Calculated properties

ωB97M-V//ωB97X-D3(BJ) run on gaseous MnCp(CO)(NH3), name: ammine(carbonyl)(cyclopentadienyl)manganese (remark: a ground state's spin is unsure) finished: change in the cation's energy on relaxing from the neutral's geometry = -0.58 eV